{"formula": "Cu₂LaAsP", "sg": "I4mm, no. 107", "case": "lattice fixed to that of LaRu₂AsP", "xc": "DFT (LDA)", "electronic DOS in a window of about ±0.2 eV centered on the Fermi energy [states/eV per atom]": 0.365}
{"formula": "Hf4AuC2P", "sg": "P-6m2", "xc": "DFT-PBEsol", "electronic DOS in a window of about ±0.2 eV centered on the Fermi energy [states/eV per atom]": 0.411, "modulus of rigidity (Hill average) [GPa]": 87.29, "Hill Young's modulus EH [GPa]": 226.0, "elastic modulus C11 [GPa]": 296.8, "elastic modulus C12 [GPa]": 106.5, "elastic modulus C13 [GPa]": 131.7}
{"formula": "ZnSc₃N", "sg": "P6₃/m, no. 176", "xc": "DFT-PBEsol", "electronic DOS in a window of about ±0.2 eV centered on the Fermi energy [states/eV per atom]": 0.502, "modulus of rigidity (Hill average) [GPa]": 33.54, "Hill Young's modulus EH [GPa]": 88.91, "elastic modulus C11 [GPa]": 168.8, "elastic modulus C12 [GPa]": 58.35, "elastic modulus C13 [GPa]": 30.39}
{"formula": "Cu₃Ru", "sg": "Pm3̄m, no. 221", "xc": "DFT-r2SCAN", "remark": "doubtful", "electronic DOS in a window of about ±0.2 eV centered on the Fermi energy [states/eV per atom]": 0.825, "average vF [10⁵ m/s]": 2.971}
{"formula": "RhYC₂", "sg": "Amm2, no. 38", "case": "+1% axial strain in the [010] direction", "xc": "DFT-r2SCAN", "electronic DOS in a window of about ±0.2 eV centered on the Fermi energy [states/eV per atom]": 0.185, "strain energy Es [meV per atom]": 0.869, "uniaxial normal stress (compression negative) [GPa]": 2.075}
{"formula": "GaAlTl₂S₄", "sg": "I4̄2m, no. 121", "xc": "DFT (LDA)", "electronic DOS in a window of about ±0.2 eV centered on the Fermi energy [states/eV per atom]": 0.115}
{"formula": "V₂S", "sg": "P4/nmm, no. 129", "xc": "r2SCAN+D3(BJ)", "electronic DOS in a window of about ±0.2 eV centered on the Fermi energy [states/eV per atom]": 0.684}
{"formula": "InTi₈", "sg": "I4/mmm, no. 139", "xc": "TM", "electronic DOS in a window of about ±0.2 eV centered on the Fermi energy [states/eV per atom]": 1.164}
{"formula": "molybdenum diphosphide", "sg": "C2/m, no. 12", "xc": "SG4", "electronic DOS in a window of about ±0.2 eV centered on the Fermi energy [states/eV per atom]": 0.213}
{"formula": "GaHf₂N", "sg": "P6₃/mmc, no. 194", "case": "+0.5% axial strain in the [11̄00] direction", "xc": "DFT (LDA)", "electronic DOS in a window of about ±0.2 eV centered on the Fermi energy [states/eV per atom]": 0.303}
{"formula": "AuGeP₂", "sg": "I4̄2d, no. 122", "xc": "WC", "electronic DOS in a window of about ±0.2 eV centered on the Fermi energy [states/eV per atom]": 0.484}
{"formula": "Cu₃V", "sg": "Fm3̄m, no. 225", "xc": "BLYP", "electronic DOS in a window of about ±0.2 eV centered on the Fermi energy [states/eV per atom]": 0.638, "average vF [10⁵ m/s]": 2.533}
{"formula": "CdZnZrSc", "sg": "I4/mmm, no. 139", "xc": "WC", "electronic DOS in a window of about ±0.2 eV centered on the Fermi energy [states/eV per atom]": 1.005}
{"formula": "SnCSi", "sg": "Imm2, no. 44", "case": "(001)-plane biaxial strain: -1.2%", "xc": "DFT-r2SCAN", "electronic DOS in a window of about ±0.2 eV centered on the Fermi energy [states/eV per atom]": 0.191, "strain energy Es [meV per atom]": 2.849, "average of the two in-plane principal stresses (tension taken as positive) [GPa]": -2.244}
{"formula": "PdPt", "sg": "P6̄m2, no. 187", "xc": "DFT-PBEsol", "electronic DOS in a window of about ±0.2 eV centered on the Fermi energy [states/eV per atom]": 2.030, "average vF [10⁵ m/s]": 2.864, "directionally averaged bare plasma frequency [eV]": 6.464, "basal-plane Drude plasma energy ħω_p [eV]": 7.131, "ωp ∥ c [eV]": 4.861, "ρ × λ (directional average) [10⁻¹⁶ Ω m²]": 4.741}
{"formula": "PdPtZr₆", "sg": "Pm3̄, no. 200", "xc": "r2SCAN+SOC", "electronic DOS in a window of about ±0.2 eV centered on the Fermi energy [states/eV per atom]": 1.095}
{"formula": "SnGaAg₂Sr", "sg": "I4mm, no. 107", "case": "lattice fixed to that of SrAg₂GaGe", "xc": "r2SCAN-L", "electronic DOS in a window of about ±0.2 eV centered on the Fermi energy [states/eV per atom]": 0.397}
{"formula": "InMg₂Sr", "sg": "F4̄3m, no. 216", "xc": "vdW-DF3-opt2", "remark": "doubtful", "electronic DOS in a window of about ±0.2 eV centered on the Fermi energy [states/eV per atom]": 0.437, "average vF [10⁵ m/s]": 6.948}
{"formula": "Ga₄InN₂As₃", "sg": "R3m, no. 160", "xc": "DFT (LDA)", "electronic DOS in a window of about ±0.2 eV centered on the Fermi energy [states/eV per atom]": 0.096}
{"formula": "Ta3Ir5", "sg": "Amm2", "case": "at 6 GPa", "xc": "r2SCAN+SOC", "electronic DOS in a window of about ±0.2 eV centered on the Fermi energy [states/eV per atom]": 0.494}
{"formula": "CSi₃", "sg": "P3̄m1, no. 164", "xc": "DFT (LDA)", "electronic DOS in a window of about ±0.2 eV centered on the Fermi energy [states/eV per atom]": 0.208}
{"formula": "zirconium diselenide", "sg": "P6₃mc, no. 186", "case": "lattice fixed to that of TiSe₂", "xc": "SCAN+rVV10", "electronic DOS in a window of about ±0.2 eV centered on the Fermi energy [states/eV per atom]": 0.179}
{"formula": "CaCu4P2", "sg": "R-3m", "case": "on the lattice of CaCu4As2", "xc": "DFT-PBEsol", "electronic DOS in a window of about ±0.2 eV centered on the Fermi energy [states/eV per atom]": 0.188}
{"formula": "Pd₂BaP₂", "sg": "P4/mmm, no. 123", "xc": "LAK", "electronic DOS in a window of about ±0.2 eV centered on the Fermi energy [states/eV per atom]": 0.198}
{"formula": "Cu₃Ni₂", "sg": "C2/m, no. 12", "xc": "DFT-PBEsol", "electronic DOS in a window of about ±0.2 eV centered on the Fermi energy [states/eV per atom]": 0.782, "modulus of rigidity (Hill average) [GPa]": 75.65, "Hill Young's modulus EH [GPa]": 200.9, "directionally averaged bare plasma frequency [eV]": 4.704, "ρ × λ (directional average) [10⁻¹⁶ Ω m²]": 9.948, "Poisson's ratio νH in the Hill approximation": 0.328}
{"formula": "gallium", "sg": "Cmcm, no. 63", "case": "under 12 GPa pressure", "xc": "DFT-HSE06", "remark": "doubtful: it relaxed to a cell whose proportions differ from the given one's by over 8%", "electronic DOS in a window of about ±0.2 eV centered on the Fermi energy [states/eV per atom]": 0.283, "average vF [10⁵ m/s]": 18.15}
{"formula": "Ag2BC2", "sg": "I4/mmm", "xc": "DFT-r2SCAN", "electronic DOS in a window of about ±0.2 eV centered on the Fermi energy [states/eV per atom]": 0.350}
{"formula": "Pt2Se3Te", "sg": "P3m1", "case": "+1% uniaxial strain along [1-100]", "xc": "optB88-vdW", "electronic DOS in a window of about ±0.2 eV centered on the Fermi energy [states/eV per atom]": 0.298, "strain energy Es [meV per atom]": 0.778, "uniaxial normal stress (compression negative) [GPa]": 1.044}
{"formula": "TaVC", "sg": "R3m, no. 160", "xc": "SCAN", "electronic DOS in a window of about ±0.2 eV centered on the Fermi energy [states/eV per atom]": 0.697, "average vF [10⁵ m/s]": 2.767}
{"formula": "δ-SnAu", "sg": "P6₃/mmc, no. 194", "case": "+1% axial strain in the [112̄0] direction", "xc": "DFT-r2SCAN", "electronic DOS in a window of about ±0.2 eV centered on the Fermi energy [states/eV per atom]": 0.313, "average vF [10⁵ m/s]": 11.80, "directionally averaged bare plasma frequency [eV]": 7.458, "ρ × λ (directional average) [10⁻¹⁶ Ω m²]": 11.02}
{"formula": "TiZrSSe3", "sg": "P3m1", "case": "on the lattice of TiMoSSe3", "xc": "BEEF-vdW", "electronic DOS in a window of about ±0.2 eV centered on the Fermi energy [states/eV per atom]": 0.351}
{"formula": "Al₃Rh₂Mn", "sg": "P4/mmm, no. 123", "case": "(001)-plane biaxial strain: -1.5%", "xc": "DFT-PBEsol", "electronic DOS in a window of about ±0.2 eV centered on the Fermi energy [states/eV per atom]": 0.470, "spin polarization near the Fermi level [%]": -41.73, "largest local magnetic moment (spin contribution) [Bohr magnetons]": 1.799, "strain energy Es [meV per atom]": 5.779, "average of the two in-plane principal stresses (tension taken as positive) [GPa]": -4.838}